Computed values

AlInGaTe2S2 (Pm) | PBE | density of states within about 0.4 eV of the Fermi level: 0.258 states/eV per atom
CoCu5 (No. 164), substitutional Pd impurity at the Cu site (site 1 of 3), doped with 5% palladium | PBEsol | density of states within about 0.4 eV of the Fermi level: 0.563 states/eV per atom | spin polarisation near the Fermi level: -43.86 % | net spin moment of the cell: 6.768 μB | largest spin moment on one atom: 1.709 μB
NbWSSe3 (No. 156), substitutional vanadium impurity at the W site, 1 in every 4 substituted | PBE+D3(BJ) (remark: doubtful) | density of states within about 0.4 eV of the Fermi level: 0.531 states/eV per atom
RbCu4S3 (No. 123), neutral missing Cu atom, 32-atom host supercell | PBE (remark: doubtful) | density of states within about 0.4 eV of the Fermi level: 0.521 states/eV per atom
TaP2 (No. 139), neutral B interstitial, 27-atom host supercell | PBEsol | density of states within about 0.4 eV of the Fermi level: 0.378 states/eV per atom
ordered Ta0.25Nb0.75N (No. 187) | LDA | density of states within about 0.4 eV of the Fermi level: 0.119 states/eV per atom
Fe2Co3Ni3 (P4mm) | r²SCAN | density of states within about 0.4 eV of the Fermi level: 0.653 states/eV per atom | spin polarisation near the Fermi level: -61.29 % | largest spin moment on one atom: 2.977 μB
SrGa2 (No. 191), substitutional Ta impurity at the Sr site, 1 in every 8 substituted | PBEsol | density of states within about 0.4 eV of the Fermi level: 0.436 states/eV per atom